* TiNiCu2 intermetallic, (010)-oriented slab, about 8 Å thick (on the ordered crystal's own axes), with Co for the outermost Cu: r2SCAN (remark: doubtful) near-Fermi-level density of states (DOS, window half-width ≈ 0.2 eV) 0.642 states/eV per atom, spin polarisation near the Fermi level -13.26 %, maximum atom-resolved spin moment 1.482 μB
* Au2ZnAl2 intermetallic [Pmmn], (010) facet, 10.8 Å film: HSE06 (remark: doubtful) near-Fermi-level density of states (DOS, window half-width ≈ 0.2 eV) 0.220 states/eV per atom
* IrCuZnGa intermetallic [I-4m2], (100) facet, 5.7 Å film: PBEsol (remark: doubtful) near-Fermi-level density of states (DOS, window half-width ≈ 0.2 eV) 0.432 states/eV per atom
* Sr3Ga4 [Immm], (100) surface, 8.6 Å film: PBEsol near-Fermi-level density of states (DOS, window half-width ≈ 0.2 eV) 0.747 states/eV per atom
* Hf2As [P-62m]: TASK near-Fermi-level density of states (DOS, window half-width ≈ 0.2 eV) 0.677 states/eV per atom
* MAX-phase Ti2GaN, (10-10) facet, 12.9 Å film: PBEsol near-Fermi-level density of states (DOS, window half-width ≈ 0.2 eV) 0.690 states/eV per atom
* RuPtNi2 intermetallic [I-4m2], (100) facet, 7.3 Å film: LDA near-Fermi-level density of states (DOS, window half-width ≈ 0.2 eV) 1.688 states/eV per atom
* SrNiAl2 intermetallic [R3m], (11-20) facet, 4.2 Å film: vdW-DF3-opt1 (remark: doubtful) near-Fermi-level density of states (DOS, window half-width ≈ 0.2 eV) 0.893 states/eV per atom
* Cu2Al intermetallic [P-3m1], (10-10) facet, 10.7 Å film: MS-B86bl near-Fermi-level density of states (DOS, window half-width ≈ 0.2 eV) 0.328 states/eV per atom
* BaRh2Sb [R-3m], (10-10) surface, 6.5 Å film: r2SCAN (remark: doubtful) near-Fermi-level density of states (DOS, window half-width ≈ 0.2 eV) 0.875 states/eV per atom
* WMn2Si [Fm-3m], (110) surface, 4.1 Å film: r2SCAN near-Fermi-level density of states (DOS, window half-width ≈ 0.2 eV) 0.426 states/eV per atom, spin polarisation near the Fermi level -46.58 %, maximum atom-resolved spin moment 2.509 μB
* FeCo5 [Cmmm], (010) surface, 5.3 Å film: PBEsol near-Fermi-level density of states (DOS, window half-width ≈ 0.2 eV) 1.430 states/eV per atom, spin polarisation near the Fermi level -76.97 %, maximum atom-resolved spin moment 2.461 μB
* ζ-V4C3: PBEsol near-Fermi-level density of states (DOS, window half-width ≈ 0.2 eV) 0.460 states/eV per atom
* titanium monotelluride [Pnma], (100) facet, 10.1 Å film: HSE06 near-Fermi-level density of states (DOS, window half-width ≈ 0.2 eV) 0.340 states/eV per atom
* Zr5C2N3 [I4/mmm]: PBEsol near-Fermi-level density of states (DOS, window half-width ≈ 0.2 eV) 0.270 states/eV per atom, shear modulus (VRH average) 181.0 GPa, VRH Young's modulus 439.4 GPa, second-order elastic constant C11 489.3 GPa, second-order elastic constant C12 171.1 GPa, second-order elastic constant C13 104.7 GPa
* TaNbGe [Pnma], (001) surface, 12.7 Å film: rev-vdW-DF2 near-Fermi-level density of states (DOS, window half-width ≈ 0.2 eV) 0.587 states/eV per atom